Simulation summary

Crystal & Symmetry & System & Method & Remark & Result \\
\hline
CrN$_{2}$Nb$_{2}$Ta(100) surface & #129 & 7.6-Å-thick slab & r2SCAN meta-GGA & doubtful & surface energy 2.62 J/m2 \\
HgO$_{3}$Zn$_{2}$(010) surface & #43 & 5.1-Å-thick slab & DFT (PBEsol) & - & electron affinity 4.14 eV \\
Ag$_{5}$Ca$_{2}$Zn$_{5}$ & #47 & Sr dopant on a Ca site (next to 10 Ag and 8 Zn), 1 of 4 replaced & r2SCAN meta-GGA & - & substitution energy 0.03 eV \\
ordered In$_{0.5}$Al$_{0.5}$O & #166 & Si dopant on an Al site, 1 of 7 replaced & WC & doubtful: it includes the strain energy of another functional's geometry & substitution energy 1.10 eV \\
BiTi$_{3}$ & #140 & - & PET-OMAD-S (machine-learned potential) & - & shear modulus (Hill average) 43.77 GPa; Young's modulus (Hill average) 113.9 GPa; elastic constant C11 167.7 GPa; elastic constant C12 70.60 GPa; elastic constant C13 57.91 GPa; elastic constant C33 152.7 GPa \\
WPtAu & P4/nmm & (100) surface, 5.5 Å film & DFT (PBEsol) & - & work function 5.08 eV \\
Fe$_{3}$Mn$_{2}$NiPt$_{6}$ & #12 & - & HSE06 hybrid DFT & not the ground state; doubtful: the cell isn't fully relaxed & formation energy -0.59 eV/atom \\
Al$_{5}$Ca$_{4}$NiO$_{13}$ & #1 & far configuration & PBEsol+DMFT & - & largest lasting moment of a d shell in the paramagnet 2.686 μB; largest instantaneous moment of a d shell 2.733 μB \\
Ga$_{3}$Pt$_{2}$Sc$_{3}$ & #189 & - & r2SCAN+SOC & - & calculated band gap 0.00 eV \\
Ba$_{2}$CrFO$_{3}$(100) surface & #129 & 9.8-Å-thick slab & r2SCAN meta-GGA & - & surface energy 0.92 J/m2 \\
Fe$_{2}$MgMnN & #123 & - & DFT (PBEsol) & - & density of states within about 0.4 eV of the Fermi level 0.901 states/eV per atom; spin polarisation near the Fermi level -18.97 %; shear modulus (Hill average) 109.6 GPa; Young's modulus (Hill average) 277.1 GPa; elastic constant C11 335.5 GPa; elastic constant C12 107.2 GPa \\
ordered WSe$_{0.5}$Te$_{1.5}$ & #6 & 2D form, 2-layer & HSE06+D3(BJ) & doubtful & work function 4.47 eV \\
HfN$_{5}$NbZr$_{3}$(110) surface & #107 & 6.8-Å-thick slab & DFT-LDA & doubtful: the cells may differ in a second way, such as a distortion that only some of them made, so their differences needn't come from the stated change & density of states within about 0.2 eV of the Fermi level 0.342 states/eV per atom \\
Ag$_{2}$CuInS$_{4}$(100) surface & #82 & 5.6-Å-thick slab & r2SCAN meta-GGA & - & electron affinity 4.40 eV \\
Cu$_{2}$IrMg & #123 & neutral O interstitial defect, 32-atom host supercell, chemical potentials taken from the elemental phases & MS1 & doubtful: it includes the strain energy of another functional's geometry & formation energy -0.18 eV \\
B$_{6}$Co$_{4}$O$_{13}$ & #217 & - & HSE12s & not the ground state & calculated widest gap near the Fermi level 5.616 eV; calculated gap between filled and empty levels 5.616 eV; largest spin moment on one atom 2.682 μB \\